First-principles data

1. Cs₂CuBr₃ in C2/c: r2SCAN+rVV10 theoretical minimum direct band gap 2.80 eV
2. Co₂ZnGa₂ in P4/mbm: r2SCAN meta-GGA shear modulus of elasticity 64.0 GPa, modulus of elasticity in tension 167 GPa, ν 0.31, density 8.30 g/cc, bulk modulus B 143 GPa, elastic anisotropy (universal index) 1.0
3. RbCdInP₂ in C2/m: HSE06 hybrid DFT theoretical bandgap energy 1.2 eV
4. La2ZnSn2 in C2/m: r2SCAN meta-GGA n(La 5d) per atom summed over filled states 2.3, DOS-weighted average of E − E_F over occupied La 5d states -1.90 eV, n(La 4f) per atom summed over filled states 0.1, DOS-weighted average of E − E_F over occupied La 4f states -1.42 eV, n(Zn 3d) per atom summed over filled states 9.9, DOS-weighted average of E − E_F over occupied Zn 3d states -7.46 eV
5. Cu₂NiAsO₆ in C2/c: r2SCAN+U pressure coefficient of the band gap dE_g/dP 3.7 meV/GPa, theoretical bandgap volume deformation potential α_V -0.48 eV, theoretical V(∂E_g^dir/∂V) -0.03 eV, d ln M/d ln V 0.58, bulk modulus B 129 GPa
6. Rh₆Al₅Si in Immm: r2SCAN meta-GGA density of states at the Fermi level 0.33 per eV per atom
7. C₁₆H₁₆ClNO₃ in P2₁: r2SCAN+rVV10 mean Bader atomic volume of carbon 9.8 Å3, mean Bader atomic volume of hydrogen 6.4 Å3, mean Bader atomic volume of oxygen 13.2 Å3, mean Bader atomic volume of nitrogen 16.8 Å3, mean Bader atomic volume of chlorine 31.1 Å3
8. Tb₂Co₂Al in Immm: r2SCAN meta-GGA mean Bader atomic volume of terbium 17.9 Å3, mean Bader atomic volume of cobalt 20.7 Å3, mean Bader atomic volume of aluminum 16.6 Å3